Simulation summary

Q: What does ωB97M-V//ωB97X-D3(BJ) give for the gas-phase reaction NbH$_4$⁻ → NbH$_3$ + H⁻ (remark: not checked against measurements; a structure keeps a stray imaginary mode)?
A: The dissociation energy at 0 K is 3.71 eV.